Computed values

- trigonal La2Pt3PdSn2 (space group P3m1, no. 156): MACE-MPA-0 (machine-learned potential) shear modulus (Hill average) 38.99 GPa, Young's modulus (Hill average) 102.2 GPa, elastic constant C11 165.2 GPa, elastic constant C12 89.15 GPa, elastic constant C13 53.92 GPa, elastic constant C33 114.7 GPa
- BaPd2GaSb (space group P4/nmm): PET-OMAD-S (machine-learned potential) shear modulus (Hill average) 20.03 GPa, Young's modulus (Hill average) 55.35 GPa, elastic constant C11 121.6 GPa, elastic constant C12 42.09 GPa, elastic constant C13 66.83 GPa, elastic constant C33 108.2 GPa